Calculated properties

HgMgSe2 (P3m1, #156), P3m1 atomic arrangement with 38% mixed pairs by SevenNet-l3i5 (machine-learned potential) -> energy relative to the P63mc ordering -10.02 meV per atom
PbSiC2 (P3m1), P3m1 order with 12% unlike pairs by DFT-PBE -> energy relative to the P63mc ordering 39.69 meV per atom
TiSiC2 (P3m1, #156), P3m1 atomic arrangement with 12% mixed pairs by MACE-MPA-0 (machine-learned potential) -> energy relative to the P63mc ordering -61.26 meV per atom